* Sc₄AsS₃ [R3̄m], spin-orbit: if heavy: linear response in r2SCAN electron-phonon coupling λ 0.56
* GaTi₃C₂ MAX phase: linear response in r2SCAN electron-phonon coupling λ 0.23
* Ga₂Se (gallium(I) selenide) [P3̄m1]: linear response in r2SCAN electron-phonon coupling λ 0.76
* yttrium zirconium nitride Y₂ZrN₃ [Immm]: linear response in r2SCAN electron-phonon coupling λ 0.42
* thorium niobium carbide ThNbC₂ [Pnma]: linear response in r2SCAN electron-phonon coupling λ 0.44
* intermetallic Ca₃Ag₆In₅ [Immm]: linear response in PBEsol electron-phonon coupling λ 0.52
* sodium scandium sulfide NaSc₂S₃ [P6₃/mmc]: linear response in r2SCAN electron-phonon coupling λ 0.37
* hafnium aluminum carbide Hf₃AlC [Cmcm]: linear response in r2SCAN electron-phonon coupling λ 0.37